DFT results

Task: estimate the transition-state theory on rev-vdW-DF2//r2SCAN+rVV10 result for the etch step (*O)3SiF + HF(g) + H2O(g) → (*O)2SiF2 + *OH + H2O(g) (HF breaking the Si-O back bond, with H2O as the proton's relay) on amorphous SiO2 with an OH coverage of 4.1 nm⁻² (at a site where one Si atom starts bonded to F at 1.58, O at 1.60, O at 1.61, O at 1.63 Å, 1.45 nm² cell) (remark: r2SCAN+rVV10 missed its lab check on barriers; one patch of a glass that a learned potential made; one site of one small amorphous model; the reference surface relaxed to a lower form; the surface is metastable, as it has a lower form).
Answer: log10 of the rate constant of crossing the barrier in s⁻¹ (from the adsorbed state, 25 °C) -1.8, log10 of the rate constant of crossing the barrier in s⁻¹ (from the adsorbed state, 250 °C) 3.7 and log10 of the rate constant of crossing the barrier in s⁻¹ (from the adsorbed state, 600 °C) 6.6

Task: estimate the transition-state theory on HSE06-D3(BJ)//r2SCAN+rVV10 result for the reaction SnCl4(g) + H* → SnCl3* + HCl(g) (exchange with a surface group; the two bonds swap partners) at a surface Ge atom next to Ge on H-covered Si(001)-2×1 (2.36 nm² cell) (remark: not checked against measurements; other bonds change too).
Answer: log10 of the rate constant of crossing the barrier in s⁻¹ (from the adsorbed state, 800 °C) 8.1 and log10 of the rate constant of crossing the barrier in s⁻¹ (from the adsorbed state, 1000 °C) 8.9

Task: estimate the transition-state theory on r2SCAN+rVV10 result for the reaction N2H4 → NHNH2* + H* (dissociative adsorption) on bare Si(100), with buckled dimers (p(2×2)) (1.18 nm² cell) (remark: this method missed its lab check on barriers).
Answer: log10 of the rate constant of crossing the barrier in s⁻¹ (from the adsorbed state, 100 °C) 3.8, log10 of the rate constant of crossing the barrier in s⁻¹ (from the adsorbed state, 200 °C) 5.7, log10 of the rate constant of crossing the barrier in s⁻¹ (from the adsorbed state, 300 °C) 6.9 and log10 of the rate constant of crossing the barrier in s⁻¹ (from the adsorbed state, 400 °C) 7.7